Computed values

According to r2SCAN, Sr3AuIn3Ge2 (P31m) has a DOS within ~0.4 eV of EF of 0.224 states/eV per atom.
According to r²SCAN+SOC, the IrPt(100) surface (P4/nmm) (slab thickness = 8.2 Å) has a DOS within ~0.2 eV of EF of 1.309 states/eV per atom.
At the PBEsol level, a neutral vacancy on the iron sublattice (V_Fe) (13-fold site) in Fe6BSi2 (P31m) (supercell size: 27 atoms, reference: pure elements) shows a formation energy of 1.4 eV.
According to rev-vdW-DF2, a (001)-oriented film of Co3PtNi2 (t ≈ 10 Å, outermost Co atoms replaced with Ru) has a work function of 5.2 eV.